DFT results

HSE06-D3(BJ)//r2SCAN+rVV10 run on (101) surface of α-cristobalite SiO2 with 4.9 F/nm², ligand transfer F* + B(OCH3)3 → OCH3* + BF(OCH3)2, which hands OCH3 to a top Si atom (originally bonded to 3 O and 1 F), 1.63 nm² cell (remark: not checked against measurements) finished: adsorption energy before reaction (negative if bound) = -0.38 eV, reaction energy (from the separated reactants to the separated products) = 0.06 eV, reaction energy (from the separated reactants to the adsorbed products, before desorption) = -0.31 eV, desorption energy of the gaseous product = 0.38 eV